{"compound": "gaseous Ti(vinyl)(OMe)3", "system": "name: trimethoxo(vinyl)titanium", "method": "ωB97M-V//ωB97X-D3(BJ)", "cation energy change on optimisation from the neutral molecule's geometry [eV]": -1.10}